Task: estimate the MACE-MPA-0 (machine-learned potential) result for tetragonal YLaBa8S10 [P4, no. 75].
Answer: polycrystalline shear modulus in the Voigt-Reuss-Hill approximation 24.54 GPa, Young's modulus (Voigt–Reuss–Hill average) 61.36 GPa, C11 86.19 GPa, C12 24.12 GPa, C13 17.69 GPa and C33 77.78 GPa

Q: What does GGA-PBEsol give for GaSc3N3As [P3m1]?
A: The mean atomic volume is 15.8 Å^3/atom.

Q: What does SCAN0 give for trigonal Gd2CN2O2 [P-3m1, no. 164] (constrained to the Ho2CN2O2 lattice)?
A: The maximum local spin moment is 6.867 μ_B.

Task: estimate the rev-vdW-DF2 result for orthorhombic In3B3N4As2 [Amm2, no. 38] (remark: doubtful).
Answer: DOS near EF (about ±0.4 eV) 0.204 states/eV per atom